cuprite (cuprous oxide), nearest-neighbor H_i–H_i pair, C1 geometry, q = 0 by r²SCAN (remark: the structure may be metastable in r2SCAN; the defect has a further local mode, which wasn't calculated) => H-O bond distance at the defect site 0.980 angstrom, mean H–Cu bond length (2 bonds, defect H atom nearest to Cu) 1.574 angstrom, total magnetic moment (spin contribution) 0 μB
2H-MoS2 in P63/mmc, O on S's site next to interstitial H, 2H polytype, at the measured lattice, charge +1, C3v symmetry by GGA-PBEsol => H-O bond distance at the defect site 0.987 angstrom
zincite (zinc oxide), nearest-neighbor H_i–Cu_Zn pair, Cs geometry, charge q = +1 by HSE06 at r2SCAN's lattice => H-O bond distance at the defect site 0.962 angstrom, H···A distance (A = nearest acceptor faced by the defect H, here O) 2.46 angstrom
monoclinic hafnium oxide, nearest-neighbor H_i–Ti_Hf pair, C1 geometry, q = +1 by r²SCAN => H-O bond distance at the defect site 0.975 angstrom, H···A distance (A = nearest acceptor faced by the defect H, here O) 2.087 angstrom, total magnetic moment (spin contribution) 0 μB